First-principles data

ordered W<sub>0.2</sub>Mo<sub>0.8</sub>As<sub>0.6</sub>P<sub>0.4</sub> (Cm), +2% (010) biaxial strain by GGA-PBE → DOS near E<sub>F</sub> (about ±0.2 eV) 0.473 states/eV per atom, energy relative to the unstrained structure 14.77 meV/atom, ⟨σ<sub>∥</sub>⟩ (tension positive) 7.602 GPa
CrSBr (Pmmn), +0.8% uniaxial strain along [001] by rev-vdW-DF2 → maximum first-shell S–neighbour separation r<sub>max</sub> 2.392 angstrom, mean transverse normal strain -0.074 %
C3Si5 (Cm) by GGA-PBEsol → atomic volume 12.4 Å^3/atom
AuAg2CuIn (R3m), at 2 GPa by LDA (remark: doubtful) → DOS near E<sub>F</sub> (about ±0.2 eV) 0.262 states/eV per atom
CrTiNbN<sub>3</sub> (P-3m1) by PET-OMat-S (machine-learned potential) → atomic volume 9.8 Å^3/atom
VW (Cmmm) by r²SCAN (remark: doubtful: it includes the strain energy of another functional's geometry) → formation energy -0.07 eV per atom
SbO<sub>2</sub> (Fm-3m) by GGA-PBE (remark: doubtful: it includes the strain energy of another functional's geometry) → E − E(C2/c) 250.2 meV/atom
Heusler Ni<sub>2</sub>MgSn by revPBE → DOS near E<sub>F</sub> (about ±0.2 eV) 0.498 states/eV per atom, average v<sub>F</sub> 6.456 10⁵ m/s
CdCo3O4 (Pm) by MACE-MPA-0 (machine-learned potential) (remark: not the ground state) → atomic volume 13.3 Å^3/atom
Pd<sub>3</sub>Nb<sub>2</sub>S<sub>8</sub> (Pbam) by r²SCANh → calculated smallest valence-to-conduction band gap at the same k-point 1.505 eV
ZnCd<sub>2</sub>S<sub>2</sub>Se (P3m1) by GGA-PBE → atomic volume 25.2 Å^3/atom
ordered PbBr<sub>0.5</sub>I<sub>1.5</sub> (P3m1) by BLYP+D3 → m<sub>h</sub>* (harmonic average over directions) 1.055 m₀